A surface Al atom (bonded to 3 O, and to C of the adsorbate; 0.6 Å above the adsorbate-free surface's top heavy atom) beside reacted AlHMe2 (split into CH3Al (on O), H (on Al) and CH3 (on Al)) on bare (0001) surface of α-Al2O3 (coverage 0.73 per nm²) was studied in HSE06 ΔSCF on r²SCAN+rVV10 geometries (remark: its lab check passed, but had no case like this; other products may be lower), where its Al 2p3/2 binding energy shift relative to the substrate peak equals -1.09 eV.
Within PBEsol ΔSCF on r²SCAN+rVV10 geometries, a surface Al atom (bonded to 6 Ru and 4 Al, and to I of the adsorbate; level with the adsorbate-free surface's top heavy atom) beside reacted SiH2I2 (split into SiH (on Ru), H (on Ru), I (on Ru) and I (on Al and Ru)) on pristine RuAl (110) facet (coverage 1.00 per nm²) (remark: its lab check passed, but had no case like this; other products may be lower) is found to have an Al 2p3/2 binding energy shift relative to the substrate peak of 0.72 eV.
Within HSE06 ΔSCF on r²SCAN+rVV10 geometries, a surface Al atom (bonded to 3 N, and to O of the adsorbate; 0.1 Å above the adsorbate-free surface's top heavy atom) beside reacted iPrOH (split into C3H7O (on Al) and H (on N)) on pristine AlN (10-10) facet (coverage 1.08 per nm²) (remark: its lab check passed, but had no case like this; other products may be lower) is found to have an Al 2p3/2 binding energy shift relative to the substrate peak of 0.37 eV.